First-principles data

Calculations on MoO2Cl2 adsorbed on a full inhibitor layer of (dimethylamino)trimethylsilane (bound by SiMe3(NMe2) + H* → SiC3H9* + C2H7N; 2.7 per nm²) on amorphous WO3 slab with a surface OH density of 4.1 per nm², modeling the native oxide on tungsten (surface cell area 1.46 nm²) with transition-state theory on HSE06-D3(BJ)//r²SCAN+rVV10 (remark: not checked against measurements; one patch of a glass that a learned potential made; with estimated vibrations) yield a log10 of the rate constant of molecular desorption in s⁻¹ (250 °C) of 12.4.